Computed values

formula	space group	system	method	remark	surface energy [J m-2]
(001)-oriented GaHg2CsSe4 surface	I222, #23	film thickness 13.7 Å	r2SCAN+SOC	doubtful: it includes the strain energy of another functional's geometry	0.13
(101)-oriented PdCo2Fe2 surface	I4/mmm, #139	film thickness 10.9 Å	GGA-PBEsol	-	2.49
GaAlN2	Pca21	(100) surface, 5.4 Å film	MACE-MPA-0 (machine-learned potential)	-	1.64
(10-10)-oriented GaV2C surface	P6_3/mmc, #194	film thickness 10.0 Å	PET-OMat-S (machine-learned potential)	-	2.77
(110)-oriented GaCoRuZr surface	F-43m, #216	film thickness 6.5 Å	r²SCAN	-	2.19
(010)-oriented SnIrTe4 surface	C2/m, #12	film thickness 8.2 Å	PET-MAD-S 1.6 (machine-learned potential)	-	0.60
Mn2ZnC	P63/mmc	(10-10) surface, 9.7 Å film	r²SCAN	-	2.07
Y2CrMnO6	P21/c	(010) surface, 5.6 Å film	r2SCAN+rVV10	not the ground state; doubtful: it includes the strain energy of another functional's geometry	1.61
Ir4Rh4Ni	I4/mmm	(100) surface, 8.0 Å film	r²SCAN	-	3.04
(100)-oriented Y2Ge5 surface	Pmmn, #59	film thickness 3.9 Å	HSE	doubtful: it includes the strain energy of another functional's geometry	0.85
(10-11)-oriented Ni6W7 surface	R-3m, #166	film thickness 12.2 Å	HSE	doubtful: it includes the strain energy of another functional's geometry	3.18
(100)-oriented Pd3Pt surface	I4/mmm, #139	film thickness 7.8 Å	EAM (force field)	-	1.81